Crystal & Space group & Case & Theory & Remark & Result & lab value \\
\hline
titanium nickel silicide Ti$_3$NiSi$_4$ & Pm & biaxially strained by -1% in the (001) plane & DFT-PBEsol & - & length of lattice vector a 4.891 angstrom; lattice parameter b 3.829 angstrom; lattice parameter c 6.000 angstrom; mass per unit volume 4.757 g/cm^3; average nearest-neighbor distance ⟨d$_{NN}$⟩ 2.415 angstrom; minimum first-shell distance around Ti 2.465 angstrom & - \\
rock salt BaS & - & - & DFT-PBEsol & - & direction-averaged hole mass m$_h$ (harmonic mean) 0.518 m_e & - \\
Lu$_3$Ru$_2$ intermetallic & P6$_3$/m & - & DFT-PBE & - & E$_f$ -0.29 eV/atom & - \\
SiC & P3m1 & biaxially strained by -1.5% in the (10$\bar{1}$0) plane & PBE+D3(BJ) & - & electron effective mass 0.35 m_e & unstrained SiC (alpha, wurtzite, P63mc): electron mass 0.6 m_e (300 K) \\
Bi$_2$STe$_2$ & - & sheet & PBE+D3(BJ) & without LO-TO splitting & highest phonon wavenumber at q = 0 (without LO–TO splitting) 217 cm⁻¹ & - \\
Cd$_2$ZnSeTe$_2$ & P3m1 & - & revPBE+D3(BJ) & - & volume 29.8 Å³/atom & - \\
SiSn & Pm-3m & - & DFT-PBE & - & DOS within ~0.2 eV of E$_F$ 0.552 states/eV per atom; average Fermi velocity 13.15 10⁵ m/s; energy relative to the R3m phase 273.2 meV per atom & - \\
lanthanum scandium iron oxide La$_2$ScFeO$_6$ & R$\bar{3}$ & at 20 GPa & DFT-PBEsol & - & theoretical band gap 0.00 eV & - \\
magnesium zinc hafnium oxide MgZnHf$_2$O$_6$ & R3 & - & DFT-PBEsol & doubtful & direction-averaged hole mass m$_h$ (harmonic mean) 2.140 m_e & - \\
Na$_2$Sb$_2$TeSe$_3$ & Pm & - & GW (G₀W₀@PBE) & - & theoretical band gap 1.19 eV & - \\
hafnium nitride HfN & Fm$\bar{3}$m & keeping the NbN lattice & DFT-PBEsol & - & average nearest-neighbor distance ⟨d$_{NN}$⟩ 2.186 angstrom; ⟨d⟩ from the Hf site to its 6 NNs 2.186 angstrom & - \\
Al$_2$SeS & P$\bar{6}$m2 & keeping the Ga$_2$SeS lattice & PBE+D3(BJ) & without LO-TO splitting & highest phonon wavenumber at q = 0 (without LO–TO splitting) 477 cm⁻¹ & - \\
calcium zirconium platinum boride CaZrPt$_6$B & P4mm & - & DFT-PBEsol & - & E$_f$ -0.85 eV/atom & - \\
Al2PAs & R3m & +2.4% biaxial strain in the (0001) plane & DFT-PBEsol & - & length of lattice vector a 4.036 angstrom; lattice parameter c 19.07 angstrom; mass per unit volume 2.960 g/cm^3; average nearest-neighbor distance ⟨d$_{NN}$⟩ 2.411 angstrom; minimum first-shell distance around P 2.373 angstrom; longest P–neighbour distance in the first coordination sphere 2.436 angstrom & - \\
SnGeSe$_4$ & P2$_1$/c & - & DFT-PBEsol & - & E$_f$ -0.15 eV/atom & - \\
SnSi$_6$C$_4$Ge$_3$ & R3m & - & DFT-PBE & - & volume 14.8 Å³/atom & - \\
scheelite-type CaMoO$_4$ & I4$_1$/a & biaxially strained by -1% in the (001) plane & DFT-r2SCAN & - & length of lattice vector a 5.174 angstrom; lattice parameter c 11.47 angstrom; mass per unit volume 4.327 g/cm^3; average nearest-neighbor distance ⟨d$_{NN}$⟩ 1.885 angstrom; minimum first-shell distance around O 1.775 angstrom; longest O–neighbour distance in the first coordination sphere 1.775 angstrom & unstrained CaMoO4 (I41/a): a = 5.23, c = 11.44 Å; unstrained CaMoO4 (tetragonal, I41/a): density 4.35 g/cm³ (298 K) \\
titanium tin sulfide TiSnS$_4$ & P$\bar{3}$m1 & biaxially strained by -1.2% in the (0001) plane & PBE+D3(BJ) & - & E$_{strained}$ − E$_{unstrained}$ 3.305 meV per atom; mean in-plane stress σ$_∥$ (positive = tensile) -2.075 GPa & - \\
InAl$_3$P$_2$As$_2$ & I2$_1$2$_1$2$_1$ & - & HSE06@PBE & - & theoretical band gap 1.96 eV & - \\
copper indium gallium selenide Cu$_2$InGaSe$_4$ & Fmm2 & - & DFT-PBE & - & volume 24.0 Å³/atom & - \\
gallium aluminum nitride GaAl$_2$N$_3$ & P3m1 & - & GLLB-SC & - & electron effective mass 0.27 m_e & - \\
fcc Cu & - & - & GFN1-xTB (tight binding) & - & Voigt–Reuss–Hill shear modulus 18.25 GPa; E$_{Hill}$ 50.50 GPa; elastic stiffness c11 86.93 GPa; elastic stiffness c12 64.78 GPa; elastic stiffness c44 25.52 GPa; isotropic Poisson ratio (VRH) 0.383 & shear modulus 48.3 GPa (293 K, isotropic aggregate), Young's modulus 117 GPa (fcc), C11 176.2 GPa (fcc), C12 121.4 GPa (A1, single crystal, 298 K, adiabatic), C44 75.4 GPa (single crystal, 298 K, adiabatic), Poisson's ratio 0.33 (fcc, polycrystal) \\
triclinic Ba2LaO6Ru & P-1, triclinic & - & DFT (LDA) & doubtful: it includes the strain energy of another functional's geometry & E$_f$ -2.76 eV/atom & - \\
Ga2AsBi & R3m & - & SCAN & - & DOS within ~0.2 eV of E$_F$ 0.089 states/eV per atom & - \\
gallium aluminum phosphide GaAlP$_2$ & Pmc2$_1$ & +2.4% axial strain in the [001] direction & DFT-PBEsol & - & length of lattice vector a 3.833 angstrom; lattice parameter b 6.631 angstrom; lattice parameter c 6.484 angstrom; mass per unit volume 3.197 g/cm^3; average nearest-neighbor distance ⟨d$_{NN}$⟩ 2.364 angstrom; minimum first-shell distance around P 2.361 angstrom & - \\
titanium niobium molybdenum nitride TiNb$_2$MoN$_4$ & P2/m & - & WC & - & E$_f$ -1.39 eV/atom & - \\
GaB$_{12}$C$_2$ & R$\bar{3}$m & +2.4% axial strain in the [0001] direction & PBE+D3 & - & theoretical band gap 0.00 eV & - \\
InAlPAs & R3m & biaxially strained by -1.5% in the (0001) plane & DFT (LDA) & - & volume 23.1 Å³/atom & - \\
GaFe3O6 & R3 & - & DFT-PBEsol & - & E$_f$ -1.45 eV/atom & - \\
calcium iron nitride Ca$_3$FeN$_3$ & P6$_3$/m & - & DFT-PBE & - & net magnetization 0.00 μB per atom & - \\
tungsten molybdenum silicide WMoSi$_4$ & Cmme & biaxially strained by +2% in the (010) plane & TPSS & - & volume 13.8 Å³/atom & - \\
potassium silver telluride K$_5$AgTe$_3$ & P$\bar{6}$2m & - & PET-OMat-S (machine-learned potential) & - & volume 45.0 Å³/atom & - \\